Simulation summary

- freestanding (110)-oriented rutile TiO₂ (P42/mnm) film 6 cation layers thick, 2×1 cell, bare, doped with 2 In for Ti and 1 O vacancy per 38 Å² cell, dopants in the outermost cation layer: one-shot HSE06 on r²SCAN+rVV10 orbitals and geometries (remark: not checked against measurements; the k-mesh can miss a band edge) ionisation energy I for the face near the dopant sites 7.87 eV, energy from the valence band maximum to the vacuum level at the far face 8.34 eV